{"compound": "the aqueous equilibrium [Zr(C4H3O6)(OH)(H2O)4] ⇌ [Zr(C4H3O6)(OH)2(H2O)2]⁻ + H2O + H⁺", "system": "ligand, in any protonation state: L-tartrate", "method": "PBE0-D3(BJ)/SMD//B3LYP-D4 with 12 explicit outer waters", "remark": "the same calculation in ωB97M-V/SMD missed its lab check; the method's mean absolute error on like measurements is 2.2 log units", "pKa at 25 °C": 1.3}
{"compound": "niobium trialuminide", "space_group": "I4/mmm", "system": "He bound to the Al vacancy, lowest in energy of the symmetry-distinct Al sites", "method": "PBEsol on rescaled r2SCAN geometries", "remark": "not checked against measurements", "log10 of the vacancies per host atom needed to trap half of the He (100 °C)": -30.6, "log10 of the vacancies per host atom needed to trap half of the He (400 °C)": -17.3, "log10 of the vacancies per host atom needed to trap half of the He (800 °C)": -11.2}
{"compound": "tetragonal W₂N of β-Mo₂N type, bare (001) surface", "system": "ordered monolayer of the amine C18H39N (R-NH2 → RNH2*, R = octadecyl), 5.46 molecules/nm², 1 per cell", "method": "r2SCAN+rVV10 on rev-vdW-DF2 geometries", "remark": "this kind of calculation missed its lab check; such changes were mostly too negative", "change in work function on coating [eV]": -2.50}
{"compound": "LaF3(0001)", "system": "ligand transfer F* + AlCl(CH3)2 → CH3* + AlFCl(CH3), which hands CH3 to a top La atom (originally bonded to 9 F; already with 2 CH3 in place of as many F), 1.33 nm² cell", "method": "r2SCAN+rVV10", "zero-point correction to the activation barrier (from the adsorbed state) [eV]": -0.01, "zero-point correction to the transition-state energy (relative to the separated reactants) [eV]": 0.04, "zero-point correction to the adsorption energy before reaction [eV]": 0.05}